Computed values

Q: What does hybrid DFT (HSE06) give for tetragonal Al<sub>2</sub>AuZr in P4/mmm, tetragonal?
A: The incompressibility is 125 GPa.

Q: What does SCAN give for orthorhombic CaGaSrZn in Amm2, orthorhombic?
A: The electronic density of states near the Fermi level (within about 0.2 eV) is 0.746 states/eV per atom and the average electron speed at the Fermi level is 3.972 10⁵ m/s.

Q: What does hybrid DFT (HSE06) give for orthorhombic MgO<sub>3</sub>Pt in Cmcm, orthorhombic?
A: The ΔH<sub>f</sub> is -1.37 eV/atom.

Q: What does DFT (r2SCAN) give for monoclinic BiO<sub>4</sub>Y in C2/c, monoclinic?
A: The hole eff. mass (directional harmonic avg.) is 3.309 mₑ.

Task: estimate the DFT (PBEsol) result for Au3Cu5 in Cmmm (+1.2% biaxial strain in the (001) plane).
Answer: wavenumber of the lowest-lying optical phonon at the Brillouin zone centre (negative if imaginary) 67.48 1/cm

Q: What does PET-MAD-S 1.6 (machine-learned potential) give for cubic CdPt<sub>3</sub> in Pm-3m, cubic?
A: The volume per atom is 16.1 Å^3/atom.

Q: What does rVV10 give for trigonal S<sub>2</sub>Se<sub>4</sub>Ti<sub>2</sub>Zr in P3m1, trigonal?
A: The elastic tensor component C<sub>33</sub> is 44.03 GPa, the elastic tensor component C<sub>44</sub> is 11.71 GPa and the ν<sub>H</sub> is 0.243.

Task: estimate the hybrid DFT (HSE06) result for Ti2Co in I4/mmm.
Answer: ΔH<sub>f</sub> -0.34 eV/atom

Q: What does r2SCAN+D3(BJ) give for orthorhombic R-12 (CCl<sub>2</sub>F<sub>2</sub>) in Fdd2, orthorhombic (at a pressure of 6 GPa)?
A: The longest F bond length in the first coordination shell is 1.334 Å and the ΔV/V<sub>0</sub> is -23.73 %.

Task: estimate the r2SCAN+rVV10 result for tetragonal Mo<sub>2</sub>NiRu in P4/mmm, tetragonal.
Answer: ρλ figure of merit for basal-plane transport 7.534 10⁻¹⁶ Ω m² and bulk resistivity × MFP, c direction 7.208 10⁻¹⁶ Ω m²

Task: estimate the SevenNet-l3i5 (machine-learned potential) result for tetragonal F<sub>4</sub>O<sub>2</sub>Rb<sub>2</sub>Te in I4/m, tetragonal (-0.8% uniaxial deformation along [001]).
Answer: E<sub>strain</sub> 0.075 meV/atom and applied uniaxial stress (σ > 0 for tension) -0.138 GPa

Q: What does hybrid DFT (HSE06) give for Be3Hg3S4Se2 in P3m1?
A: The volume per atom is 20.6 Å^3/atom.

Task: estimate the DFT (r2SCAN) result for cubic CoIn<sub>4</sub>Ni<sub>3</sub> in Im-3m, cubic.
Answer: wavenumber of the lowest-lying optical phonon at the Brillouin zone centre (negative if imaginary) 67.25 1/cm

Task: estimate the DFT (PBEsol) result for monoclinic BrFrI<sub>2</sub>Rb<sub>2</sub> in Cm, monoclinic.
Answer: calculated E<sub>gap</sub> 3.64 eV

Task: estimate the DFT (PBEsol) result for orthorhombic rubidium hydrogen sulfide (RbHS) in Cmcm, orthorhombic (at 3 GPa, starting from the Cmcm structure) (remark: without LO-TO splitting).
Answer: highest-frequency Γ mode without LO–TO splitting 2533 1/cm

Q: What does DFT (r2SCAN) give for tetragonal AuCuPbSe<sub>4</sub>Zn in I-4, tetragonal (lattice fixed to that of CuAuZnGeSe<sub>4</sub>)?
A: The mean nearest-neighbour (NN) spacing is 2.400 Å and the average of the 4 shortest interatomic distances from the Pb site is 2.669 Å.

As measured, CdSnP2 (I-42d) has a band gap of 1.16 eV (300 K, reflectance spectra).
Q: What does hybrid DFT (HSE06) give for cadmium tin diphosphide chalcopyrite?
A: The calculated E<sub>gap</sub> is 1.18 eV.

Task: estimate the BEEF-vdW result for triclinic AlCuHg<sub>2</sub>S<sub>3</sub>Te in P1, triclinic.
Answer: volume per atom 25.4 Å^3/atom

Q: What does DFT (r2SCAN) give for rhombohedral Pb<sub>4</sub>S<sub>5</sub>Sn in R-3m, rhombohedral?
A: The volume per atom is 26.2 Å^3/atom.

Task: estimate the SevenNet-0 (machine-learned potential) result for orthorhombic Be<sub>4</sub>O<sub>3</sub>S in Amm2, orthorhombic (+2% (001) biaxial strain).
Answer: volume per atom 9.1 Å^3/atom

Q: What does DFT (r2SCAN) give for hexagonal caesium dichlorobromide (CsBrCl<sub>2</sub>) in P6<sub>3</sub>/mmc, hexagonal?
A: The electron band mass is 1.91 mₑ.

Task: estimate the DFT (r2SCAN) result for rhombohedral AlBa<sub>2</sub>Ga in R3m, rhombohedral.
Answer: ΔH<sub>f</sub> -0.38 eV/atom

Q: What does DFT (PBEsol) give for orthorhombic CuTa in Pnma, orthorhombic (lattice fixed to that of TaIr)?
A: The electronic density of states near the Fermi level (within about 0.2 eV) is 0.952 states/eV per atom.

Task: estimate the r2SCAN+D3(BJ) result for CaCd2ZnSe4 in R3m.
Answer: hole eff. mass (directional harmonic avg.) 0.520 mₑ

Task: estimate the MS-B86bl result for cubic Al<sub>8</sub>NiRh<sub>3</sub> in Pm-3m, cubic.
Answer: volume per atom 16.3 Å^3/atom

Q: What does AM05 give for TaBaNO2 in P4mm, tetragonal?
A: The mean high-frequency relative permittivity is 5.956 and the polarization-averaged long-wavelength refractive index is 2.441.

Q: What does hybrid DFT (HSE06) give for tetragonal Mg<sub>2</sub>YZn<sub>3</sub> in P4/mmm, tetragonal?
A: The volume per atom is 19.6 Å^3/atom.

Task: estimate the PET-OMAD-S (machine-learned potential) result for Heusler YCu2In in Fm-3m (remark: without LO-TO splitting).
Answer: highest-frequency Γ mode without LO–TO splitting 191 1/cm

Q: What does DFT (PBEsol) give for rhombohedral AsGaIn<sub>4</sub>Sb<sub>4</sub> in R3m, rhombohedral (at a pressure of 6 GPa)?
A: The electronic density of states near the Fermi level (within about 0.2 eV) is 0.036 states/eV per atom.

Q: What does DFT (PBEsol) give for rhombohedral In<sub>5</sub>NP<sub>4</sub> in R3m, rhombohedral?
A: The ΔH<sub>f</sub> is -0.06 eV/atom.

Task: estimate the DFT (r2SCAN) result for monoclinic tungsten diphosphide (WP<sub>2</sub>) in C2/m, monoclinic (+3% (100) biaxial strain).
Answer: electronic density of states near the Fermi level (within about 0.2 eV) 0.276 states/eV per atom, E<sub>strain</sub> 30.95 meV/atom and half-trace of the in-plane stress tensor (compression negative) 10.70 GPa

Task: estimate the PBEsol+D3+SOC result for tetragonal CsI<sub>2</sub>Li in P4/nmm, tetragonal.
Answer: calculated minimum direct band gap 3.448 eV